When Br1 C3 N1 (P21/m, no. 11) (under 3 GPa) is calculated with HSE06+D3, the volume per atom is 16.3 Å^3/atom.
We ran PET-OMat-S (machine-learned potential) on Fe3Rh2PtNi2 (Cm) and found that its volume per atom is 12.8 Å^3/atom.